First-principles data

formula & symmetry & system & method & result & lab value \\
\hline
Ca5ZnO6 & C2/m & - & DFT (r2SCAN) & density 3.83 g/cm³; E_hull (compound itself excluded from the hull) 58 meV atom⁻¹; cohesive energy 5.31 eV atom⁻¹ & - \\
NaCaNdF₆(101̄0) & P3 & - & DFT (r2SCAN) & surface energy γ 0.67 J/m^2 & - \\
Sr₂IrO₄ & I4₁/acd & - & DFT (r2SCAN) & shear modulus of elasticity 54 GPa; elastic modulus 143 GPa & - \\
Zr₁₅VO₃₂ & P1 & - & DFT (r2SCAN) & shear modulus of elasticity 87 GPa; elastic modulus 228 GPa & - \\
Mg₂CdZnSe₄ & I4̄2m & - & Boltzmann equation in the hybrid HSE06 & off-diagonal share of the lattice thermal conductivity at room temperature in an HSE06 BTE calculation 1.12 %; anisotropy factor κ_lat(max)/κ_lat(min) at room temperature from the BTE with the HSE06 hybrid functional 1.25; min. principal κL (300 K, BTE, HSE06) 6.83 W/m·K; phonon ⟨Γ/ω⟩ at room temperature (HSE06, BTE) 0.85 %; Tr(κph)/3 at room temperature at the HSE06 level 8 W/m·K & - \\
La4GeAsTe2 & P2/m & - & DFT (r2SCAN) & density 6.13 g/cm³; E_hull (compound itself excluded from the hull) -3 meV atom⁻¹; cohesive energy 5.09 eV atom⁻¹; N(EF) 0.31 per eV per atom & - \\
Hg2Cd & I4/mmm & - & DFT (r2SCAN) & bulk modulus K 40 GPa & - \\
orthorhombic RbBF4 & Pnma & - & hybrid DFT (HSE06) & ΔEf -3.18 eV atom⁻¹ & formation enthalpy -1880 kJ/mol, or -3.247 eV/atom \\
Zr₄FePt(101) & I422 & - & DFT (r2SCAN) & surface energy γ 1.85 J/m^2 & - \\
TaMoSe4 & P-6m2 & - & rev-vdW-DF2 & ΔEf -0.73 eV atom⁻¹ & - \\
zinc-blende GaSb & F-43m & gap: G0W0, wavelength: 365, period: 100, width: 30, height: 150 & r2SCAN+rVV10 with the gap of G0W0@r2SCAN, with independent particles & index of refraction of the film at 365 nm 3.94; k (film, λ = 365 nm) 1.75 & - \\
Fe7Ti5O18 & P1 & - & r2SCAN+U, with HSE06's ε∞ & static εr 22.3 & - \\